MS2 run on hexagonal BaCuSn (P-6m2), constrained to the BaAuSn lattice finished: near-Fermi-level density of states (DOS, window half-width ≈ 0.2 eV) = 0.726 states/eV per atom, Fermi velocity averaged over the Fermi surface = 4.001 10⁵ m/s